Computed values

With r²SCAN+rVV10//rev-vdW-DF2, we obtain for an adlayer of IrCp on Ir(100) (A = 1.19 nm²) (remark: not checked against measurements; a forced packing, past saturation) a mean formation energy per adsorbate (5.0 per nm², against Ir(s), CH4(g) and H2(g)) of 6.26 eV.
With rev-vdW-DF2, we obtain for an adlayer of CN on Al/Cu-terminated θ-CuAl$_2$(101) (A = 1.41 nm²) (remark: not checked against measurements; the surface itself rearranges; at best metastable in rev-vdW-DF2) a mean formation energy per adsorbate (5.7 per nm², against CH4(g), NH3(g) and H2(g)) of 2.30 eV.
With RPBE//rev-vdW-DF2, we obtain for the N(CH$_3$)$_2$ adlayer on the Al-terminated Ni$_2$Al$_3$(10-11) surface (A = 1.21 nm²) (remark: not checked against measurements) a mean formation energy per adsorbate (5.8 per nm², against CH4(g), NH3(g) and H2(g)) of 2.60 eV.